DFT results

DFT (PBEsol) predicts that the tantalum tungsten selenide TaW3Se8 (Pmm2) (+3% biaxial strain in the (010) plane) (remark: doubtful) has a DOS within ~0.4 eV of EF of 0.249 states/eV per atom. DFT (PBEsol) gives Pb4CGe3 (Amm2) a ΔEf of 0.66 eV atom⁻¹.